Simulation summary

When ordered In₀.₅Al₀.₅P₀.₅As₀.₅ [Pmm2] (uniaxial strain ∥ [001]: +1%) is calculated with GW (G0W0 from PBE), the calculated smallest valence-to-conduction band gap at the same k-point is 1.778 eV.
We ran GGA-PBE on zincblende Si₀.₅Ge₀.₅ [F4̄3m] (biaxially strained by -1.5% in the (001) plane) and found that its calculated smallest valence-to-conduction band gap at the same k-point is 1.799 eV.
When HfTiO4 [P-4m2] (on the lattice of HfSnO4) is calculated with TPSS, the calculated smallest valence-to-conduction band gap at the same k-point is 2.389 eV.
When a two-dimensional structure of ordered Sn₀.₅Ge₀.₅Se₂ is calculated with GGA-PBEsol, the calculated smallest valence-to-conduction band gap at the same k-point is 0.371 eV.
When CsGeI₂Br [P4/mmm] is calculated with WC, the calculated smallest valence-to-conduction band gap at the same k-point is 0.479 eV.
When ordered In₀.₅GaAl₀.₅O₃ [R3] (uniaxial ε_[0001] = +3%, ε_⊥ = 0) is calculated with HSE06@PBE, the calculated smallest valence-to-conduction band gap at the same k-point is 4.135 eV.
We ran HSE on TlCu₃HfSe₄ [P4̄3m] and found that its calculated smallest valence-to-conduction band gap at the same k-point is 2.615 eV.
When ordered Sc₀.₅Al₀.₅YN₂ [P4̄2m] is calculated with HSE03, the calculated smallest valence-to-conduction band gap at the same k-point is 1.740 eV.
When CuAgCl₂ [P4̄m2] is calculated with GW (G0W0 from PBE), the calculated smallest valence-to-conduction band gap at the same k-point is 1.306 eV.
When Hf₂SnTiO₈ [I4̄2m] is calculated with GGA-PBEsol, the calculated smallest valence-to-conduction band gap at the same k-point is 2.097 eV.
We ran HSE on In5GaN6 [P3m1] (-0.5% uniaxial strain along [0001]) and found that its calculated smallest valence-to-conduction band gap at the same k-point is 0.759 eV.
When GeC [P3m1] is calculated with GFN1-xTB (tight binding), the calculated smallest valence-to-conduction band gap at the same k-point is 3.017 eV.